First-principles data

CsCl-type CsBr by revPBE+D3 -> mean atomic volume 44.1 Å^3/atom